Computed values

Calculations on the (0001) surface of alpha-quartz SiO2 [P3121] (7.4 Å film) with PBEsol+D3(BJ) yield an ionization potential of 8.5 eV. In experiments on SiO2 (amorphous), the ionisation energy is 9.4 eV.

With revPBE, we obtain for a sheet of 2H-WTe2 (2-layer stack) an ionization potential of 4.4 eV.